First-principles data

- Sc4Rh (I4/m): r2SCAN+rVV10 maximum local moment m_max 0.15 μB, saturation magnetization 0.00 T, spin polarization ratio at the Fermi energy (absolute value) 0.00 %, energy gain of the FM state over the most stable alternative spin configuration -15 meV per magnetic atom
- chromium gallium carbide MAX phase: GGA-PBEsol (remark: the magnetic order is undecided) maximum local moment m_max 0.26 μB, saturation magnetization 0.00 T, spin polarization ratio at the Fermi energy (absolute value) 0.00 %, energy gain of the FM state over the most stable alternative spin configuration -1 meV per magnetic atom
- CsEr₆CI₁₂ (No. 148): HSE (remark: 4f moments left out) maximum local moment m_max 0.18 μB, saturation magnetization 0.00 T
- MgNi4Pt (F-43m): r²SCAN maximum local moment m_max 0.60 μB, saturation magnetization 0.37 T, spin polarization ratio at the Fermi energy (absolute value) 65 %, energy gain of the FM state over the most stable alternative spin configuration 12 meV per magnetic atom
- Y3GaO (Pnma): r²SCAN maximum local moment m_max 0.14 μB, saturation magnetization 0.14 T, spin polarization ratio at the Fermi energy (absolute value) 28 %
- CaLaFeSnO6 (Pc): r2SCAN+U maximum local moment m_max 4.01 μB, saturation magnetization 0.00 T, energy gain of the FM state over the most stable alternative spin configuration -20 meV per magnetic atom
- Mn2TiO4 (Imma): r2SCAN+U maximum local moment m_max 4.15 μB, saturation magnetization 0.00 T, energy gain of the FM state over the most stable alternative spin configuration -43 meV per magnetic atom; vs observed: Mn2TiO4 (spinel, Fd-3m): saturation moment per atom 0.0643 μB; Mn2TiO4 (α, P4122): ordered moment 4.9 μB (for Mn, Mn I site, neutron diffraction)
- Ni₂PdSe₂ (No. 139): r²SCAN (remark: the magnetic order is undecided) maximum local moment m_max 0.38 μB, saturation magnetization 0.00 T, spin polarization ratio at the Fermi energy (absolute value) 0.00 %, energy gain of the FM state over the most stable alternative spin configuration -2 meV per magnetic atom